rev-vdW-DF2 gives MoHCp(CO)3 adsorbed on Mo(110) precovered with 9.1 CO per nm² (1.75 nm² cell) a shortest Mo_ads–Mo_surf distance of 2.88 Å, a shortest C–Mo bond length between adsorbate and surface of 2.12 Å, a shortest O–Mo bond length between adsorbate and surface of 2.13 Å, a shortest H–Mo bond length between adsorbate and surface of 1.87 Å, a d_max(Mo-C) within the adsorbate of 2.34 Å and a d(C–C) in the adsorbate of 1.43 Å.
rev-vdW-DF2 predicts that MoOCl4 adsorbed on Si-terminated Mo3Si(110) precovered with 3.0 N(CH3)2 per nm² (1.35 nm² cell) has a shortest Mo_ads–Mo_surf distance of 2.52 Å, a shortest Mo–Si bond length between adsorbate and surface of 2.52 Å, a shortest Cl–Mo bond length between adsorbate and surface of 2.49 Å, a shortest Cl–Si bond length between adsorbate and surface of 2.25 Å, a shortest O–Si bond length between adsorbate and surface of 1.70 Å and a shortest O–Mo bond length between adsorbate and surface of 2.14 Å.